DFT results

Crystal  Space group  Method  Calculated energy band gap [eV]
Cs2SnS3  C2/m  DFT-HSE06  3.51
AgMg2InTe4  I-42m  DFT-HSE06  2.05
Mg3TiO2(BO3)2  Pmc21  DFT-HSE06  4.14
Ag16Hg7Sn8VSe32  P1, #1  DFT-HSE06  0.33